rhombohedral Ba₂CdWO₆ [R3, No. 146] was studied in HSE, where its atomic volume equals 16.1 Å3/atom.